When the (100) surface of Ni3Sn2Sb in Cmcm (17.7 Å film) is calculated with DFT (LDA), the DOS within ~0.2 eV of E_F is 0.571 states/eV per atom. When the (110) surface of Ba4AuAg2 in C2/m (13.8 Å film) is calculated with HSEsol, the DOS within ~0.2 eV of E_F is 0.664 states/eV per atom. We ran DFT-PBEsol on the (11-20) surface of YPd2ZnGa2 in P-3m1, No. 164 (t_film = 4.3 Å) (remark: doubtful) and found that its DOS within ~0.2 eV of E_F is 0.523 states/eV per atom. We ran SOGGA on the (100) surface of PrCoGe3 in I4mm (4.2 Å film) (remark: doubtful) and found that its DOS within ~0.2 eV of E_F is 1.820 states/eV per atom, its spin polarisation in the vicinity of the Fermi level is 67.47 % and its maximum local spin moment is 1.985 Bohr magnetons. When the (10-10) surface of Y3Pt2AuZn3 in P-62m, No. 189 (t_film = 18.9 Å) is calculated with r²SCAN+SOC, the DOS within ~0.2 eV of E_F is 0.652 states/eV per atom. When the (010) surface of Ba2IrO3 in Immm, No. 71 (t_film = 4.0 Å) is calculated with r²SCAN+D3(BJ), the DOS within ~0.2 eV of E_F is 0.501 states/eV per atom. When the (10-10) surface of LaPdAg2In4 in R-3m, No. 166 (t_film = 6.7 Å) is calculated with hybrid DFT (HSE06), the DOS within ~0.2 eV of E_F is 0.431 states/eV per atom. When the (010) surface of Sc2MnFeCGe2 in Cm, No. 8 (t_film = 5.5 Å) is calculated with DFT-PBEsol, the DOS within ~0.2 eV of E_F is 0.779 states/eV per atom, the spin polarisation in the vicinity of the Fermi level is 1.90 % and the maximum local spin moment is 1.793 Bohr magnetons. We ran DFT (LDA) on the (110) surface of ZrTa5Nb4 in P4/mmm (9.3 Å film) and found that its DOS within ~0.2 eV of E_F is 1.351 states/eV per atom. When Mg5IrPd4 in P4/mmm, No. 123 is calculated with DFT-PBEsol, the DOS within ~0.2 eV of E_F is 0.304 states/eV per atom. We ran optB88-vdW on the (111) surface of fcc palladium (t_film = 13.4 Å) and found that its DOS within ~0.2 eV of E_F is 2.432 states/eV per atom. We ran DFT (r2SCAN) on the (010) surface of ordered In0.8Ga0.2Te in Immm, No. 71 (t_film = 9.2 Å) (remark: doubtful) and found that its DOS within ~0.2 eV of E_F is 0.311 states/eV per atom.